{"compound": "La8CoNi2Ru", "space_group": "P2/m", "method": "r²SCAN", "Ni quadrupolar coupling constant C_Q (absolute value) [MHz]": 30.8, "maximum nickel nuclear quadrupole resonance (NQR) frequency [MHz]": 16.1, "ruthenium electric field gradient (V_zz) [×10²¹ V/m²]": 7.70, "EFG asymmetry parameter η at the Ru site": 0.70, "Ru quadrupolar coupling constant C_Q (absolute value) [MHz]": 85.6, "maximum ruthenium nuclear quadrupole resonance (NQR) frequency [MHz]": 23.8}
{"compound": "LiPH2Se2", "space_group": "No. 12", "method": "r2SCAN+rVV10", "volume per atom [Å³/atom]": 18.1}
{"compound": "Ag5AuZn6", "space_group": "No. 65", "method": "r²SCAN", "Fermi-level DOS projected onto Ag 4d orbitals (per eV per Ag atom)": 0.033, "Fermi-level DOS projected onto Au 5d orbitals (per eV per Au atom)": 0.055, "Fermi-level DOS projected onto Zn 3d orbitals (per eV per Zn atom)": 0.004}
{"compound": "C26H28CoN4O12", "space_group": "No. 2", "method": "HSE06", "theoretical direct band gap [eV]": 3.66}